Calculated properties

Compound  Symmetry  Method  V/N [Å3/atom]
Co1 Ni2 Si6  #71  GFN1-xTB (tight binding)  14.4